First-principles data

bare Cu(111), inhibitor layer of hexamethyldisilazane (bound by SiMe3(NHSiMe3) → Si2C6H18N* + ½ H2), 1.48 nm² cell / rev-vdW-DF2//r²SCAN+rVV10 (remark: r2SCAN+rVV10 missed its lab check on layers' densities and losses; this layer may not form) / incremental reaction energy per molecule from 0 to 0.7 molecules per nm² 0.14 eV / incremental reaction energy per molecule from 0.7 to 1.3 molecules per nm² -0.07 eV / incremental reaction energy per molecule from 1.3 to 2 molecules per nm² 0.19 eV
HfO2 (space group Pca21), Sc on Hf's site, in its lowest form at each charge / DFT (r2SCAN) (remark: not checked against measurements) / relaxation volume for q = -1, E_F at the VBM 1.0 Å^3 / relaxation volume (charge state -1, electron reservoir at the CBM) -0.8 Å^3 / ∂E^f/∂ε_biax, (001) plane, tensile ε > 0, q = -1, E_F = VBM -5 meV/% / strain derivative of the defect formation energy under uniaxial tension along [100], charge state -1, Fermi level at the VBM 20 meV/%
amorphous indium gallium oxide with an atomic In:Ga ratio of 1:1, O atom (neighbours Ga at 1.95 Å (which has 5 O), In at 2.03 Å (3 O), In at 2.17 Å (5 O); 2.75 Å from the defect) at an O vacancy (charge +1; the missing O was bonded to 1 In and 2 Ga; nearest metals In at 1.5 Å, Ga at 1.8 Å, Ga at 3.5 Å, Ga at 3.5 Å and In at 3.5 Å) / LAK on r²SCAN geometries (remark: not checked against measurements; a learned potential made the glass; this form is never the stable one in HSE06) / contact hyperfine parameter for O-17 -30.5 MHz / ¹⁷O HFC tensor principal value of least magnitude -19.0 MHz / ¹⁷O hyperfine coupling A_yy (intermediate-magnitude principal value) -20.3 MHz / principal ¹⁷O hyperfine coupling constant of largest magnitude -52.3 MHz
Ni(tmeda)Cl₂ + BH₃ → NiH(tmeda)Cl + BH₂Cl ligand-transfer reaction in the gas phase, tmeda: tetramethylethylenediamine / ωB97X-D3(BJ) / length of the first reactant's nickel–chlorine bond undergoing reaction 2.21 angstrom / Mayer bond order of the reacting Ni-Cl bond in the first reactant 0.83 / Hirshfeld partial charge on the Ni atom of the first reactant 0.28 e / R_B–H (reacting bond in reactant 2) 1.20 angstrom / Mayer bond order of the second reactant's reacting boron–hydrogen bond 0.98 / q_Hirshfeld(B) in reactant 2 0.18 e
pre-reaction complex of the gas-phase ligand exchange AlH(CH₃)₂ + SiH₂I₂ → Al(CH₃)₂I + SiH₃I, multiplicity: singlet / ωB97X-D3(BJ) / aluminum–hydrogen distance for the bond that the reaction cleaves 1.61 angstrom / aluminum-hydrogen bond order from Mayer analysis for the bond that the reaction breaks 0.83 / silicon–iodine distance for the bond that the reaction cleaves 2.45 angstrom / silicon-iodine bond order from Mayer analysis for the bond that the reaction breaks 1.03 / r_Al–I (bond formed during the reaction) 2.84 angstrom / Mayer bond order for the aluminum–iodine bond established in the course of the reaction 0.32
pristine C54 TiSi₂(001), N atom (bonded to 2 H and N, and to Ti of the surface) of intact adsorbed N2H4, 0.64 nm⁻² coverage / RPBE ΔSCF on r²SCAN+rVV10 geometries (remark: not checked against measurements; the thin slab distorts; the surface is metastable, as it has a lower form) / ΔBE(N 1s) vs. N bonded to 2 H and N in N₂H₄(g) after adding Φ of the adsorbate-free surface -1.21 eV
Σ67 (972)[-111] symmetric tilt grain boundary in bcc W / DFT (r2SCAN) / nearest-neighbour W–W spacing (minimum) 2.51 angstrom
β-ZrF4(100), reaction Zr(NH2)4* → Zr vacancy + Zr(NH2)4(g) at a top Zr atom (originally bonded to 6 F), 1.54 nm² cell / RPBE//r²SCAN+rVV10 (remark: not checked against measurements; a state may be metastable) / ΔE_des of the etch product 1.25 eV